First-principles data

According to VASP (PBEsol, Makov-Payne), fourfold-coordinated vacancy adjacent to Sn and Nb in HfO₂ at Δμ(O) = −1 eV has a trap depth Et for the first electron of 2.30 eV, a first-electron optical trap depth of 3.50 eV and a defect correlation energy U of -0.451 eV.